Simulation summary

La3B2 in P4/mbm
functional: r2SCAN
mean atomic volume: 25.2 Å³ per atom

Cu2GeO4 in P4/nmm
functional: r2SCAN+U
mean atomic volume: 12.4 Å³ per atom

Bi5Rh4Ni in P-6m2
functional: r2SCAN+rVV10
mean atomic volume: 20.4 Å³ per atom

AgCo2O4 in Cm
functional: r2SCAN+U
mean atomic volume: 11.7 Å³ per atom

As3F in P-3
functional: r2SCAN+rVV10
mean atomic volume: 24.4 Å³ per atom

AlNbZr in I41md
functional: r2SCAN
mean atomic volume: 18.7 Å³ per atom

PtY2P2S in Pmm2, spin-restricted
functional: r2SCAN+rVV10
mean atomic volume: 19.4 Å³ per atom

Ti15CrCu8O4 in R-3m
functional: r2SCAN
mean atomic volume: 13.1 Å³ per atom